optB88-vdW//rev-vdW-DF2 gives the bond scission of adsorbed CH3C(CH2)C(C)CH2 that gives CH2C(C)C(CH2)CH2* and H* on ruthenium (10-15) (remark: not checked against measurements) a reaction energy with each species adsorbed separately of 0.03 eV.
RPBE//rev-vdW-DF2 gives the bond scission of adsorbed SiSiSi that gives Si2* and Si* on molybdenum (321) (remark: not checked against measurements; an adsorbate's atoms are at most weakly bonded to each other) a reaction energy with each species adsorbed separately of -0.10 eV.